the reaction CH3CH2OH* → CH3CH2O* + H* on Ir(111) precovered with 1.9 hfac per nm², 1.61 nm² cell, hfac: hexafluoroacetylacetonate by harmonic transition-state theory on RPBE//rev-vdW-DF2 (remark: any barrier to entering the layer is left out) → log10 of the probability of reaction per impinging gas molecule at 300 °C, provided the layer does not block it -12.7
surface step SiH₂I₂* → SiH₂I* + I* on the Ni termination of δ-Ni₂Si(100) (cell axes b < a < c) covered beforehand with 2.9 CH₂CHCH₂ per nm², 1.05 nm² of surface per periodic cell by harmonic transition-state theory on rev-vdW-DF2 (remark: this method missed its lab check on clean surfaces' barriers; the barrier may be too high, as the path starts above the reactants' lowest state; the saddle has no imaginary mode on a rigid slab; the layer rearranges into a higher form than its reference, and a lower one may exist; the barrier may be too low, as DFT didn't follow the whole path) → log10 of the probability of reaction per impinging gas molecule at 300 °C, provided the layer does not block it -1.0
dissociation of adsorbed HCOOH into adsorbed CHOH and O on Rh(211) with 1.7 preadsorbed Cp ligands per nm², 1.78 nm² of surface per periodic cell by harmonic transition-state theory on RPBE//rev-vdW-DF2 (remark: the barrier may be too high, as the path starts above the reactants' lowest state; the search may have missed a lower arrangement of the layer; any barrier to entering the layer is left out) → log10 of the probability of reaction per impinging gas molecule at 300 °C, provided the layer does not block it -15.7
*CH₃OH → *CH₂OH + *H on CH₂CHCH₂*-precovered Mo(321), 2.7 CH₂CHCH₂* nm⁻², 1.11 nm² of surface per periodic cell by harmonic transition-state theory on rev-vdW-DF2 (remark: this method missed its lab check on clean surfaces' barriers; the layer rearranges into a higher form than its reference, and a lower one may exist; any barrier to entering the layer is left out) → log10 of the probability of reaction per impinging gas molecule at 300 °C, provided the layer does not block it -2.9
Si₂Cl₆* → SiCl₂SiCl₃* + Cl* on F-precovered, Si-terminated tetragonal MoSi₂(112) (12.1 F/nm²), 1.24 nm² of surface per periodic cell by harmonic transition-state theory on RPBE//rev-vdW-DF2 (remark: the surface itself rearranges; the layer rearranges into a higher form than its reference, and a lower one may exist; may include a further rebuilding of the surface; may be too fast, as any rise to the separated fragments isn't counted) → log10 of the probability of reaction per impinging gas molecule at 300 °C, provided the layer does not block it -62.1
dissociation of adsorbed NbBr₅ into adsorbed NbBr₄ and Br on the Nb-covered, Si-terminated NbSi₂(101̄2) surface (16.9 Nb nm⁻²), 1.53 nm² of surface per periodic cell by harmonic transition-state theory on RPBE//rev-vdW-DF2 (remark: the surface itself rearranges; counts from the reactant's rearranged layer; the layer is metastable; only an estimate, as no saddle converged; may be too fast, as any rise to the separated fragments isn't counted) → common logarithm of the reaction probability per molecule striking the surface from the gas at 300 °C 0.0
decomposition of SiHCl₃* to SiCl₃* + H* on Co/Si-terminated CoSi(100) preloaded with 1.9 (EtCp)/nm², 1.56 nm² of surface per periodic cell by harmonic transition-state theory on optB88-vdW//rev-vdW-DF2 (remark: the same calculation in rev-vdW-DF2 missed its lab check on clean surfaces' barriers; any barrier to entering the layer is left out; may be too fast, as any rise to the separated fragments isn't counted) → log10 of the probability of reaction per impinging gas molecule at 300 °C, provided the layer does not block it -1.8
the reaction Ru(tmm)(CO)3* → Ru(CO)3* + tmm* on Ru(0001) precovered with 7.5 CO per nm², 1.59 nm² cell, tmm: trimethylenemethane by harmonic transition-state theory on RPBE//rev-vdW-DF2 (remark: a lower path may have been missed; only an estimate, as no saddle converged; may be too fast, as any rise to the separated fragments isn't counted) → log10 of the probability of reaction per impinging gas molecule at 300 °C, provided the layer does not block it -30.1
surface reaction SiH₂I₂* → SiHI₂* + H* over PtSi(011), Si-terminated, axes b < a < c, with a preadsorbed F density of 5.1 per nm², 1.58 nm² of surface per periodic cell by harmonic transition-state theory on RPBE//rev-vdW-DF2 (remark: any barrier to entering the layer is left out) → log10 of the probability of reaction per impinging gas molecule at 300 °C, provided the layer does not block it -15.9
the reaction Al(C2H5)3* → Al(C2H5)2* + C2H5* on Al-terminated Al3Ta(110) precovered with 2.9 N(CH3)2 per nm², 1.4 nm² cell by harmonic transition-state theory on optB88-vdW//rev-vdW-DF2 (remark: the same calculation in rev-vdW-DF2 missed its lab check on clean surfaces' barriers; the layer rearranges into a higher form than its reference, and a lower one may exist; any barrier to entering the layer is left out; may be too fast, as any rise to the separated fragments isn't counted) → log10 of the probability of reaction per impinging gas molecule at 300 °C, provided the layer does not block it -2.2
C₂H₂* → CHC* + H* on a RuSi(110) slab (CsCl type, Ru/Si-terminated) with a preadsorbed Si coverage of 14.4 nm⁻², 0.97 nm² of surface per periodic cell by harmonic transition-state theory on r2SCAN+rVV10//rev-vdW-DF2 (remark: the same calculation in rev-vdW-DF2 missed its lab check on clean surfaces' barriers; the barrier may be too high, as the path starts above the reactants' lowest state; the surface itself rearranges; the barrier may be too low, as DFT didn't follow the whole path) → common logarithm of the reaction probability per molecule striking the surface from the gas at 300 °C 0.0
the reaction Ti(N(CH3)2)4* → Ti(CH3NCH2)(N(CH3)2)3* + H* on Si-terminated C54-TiSi2(111) precovered with 13.2 H per nm², 1.82 nm² cell by harmonic transition-state theory on rev-vdW-DF2 (remark: this method missed its lab check on clean surfaces' barriers; the layer has a lower arrangement that the search missed; the surface itself rearranges; counts from the reactant's rearranged layer; the search may have missed a lower arrangement of the layer; may include a further rebuilding of the surface; any barrier to entering the layer is left out; may be too fast, as any rise to the separated fragments isn't counted) → log10 of the probability of reaction per impinging gas molecule at 300 °C, provided the layer does not block it -6.7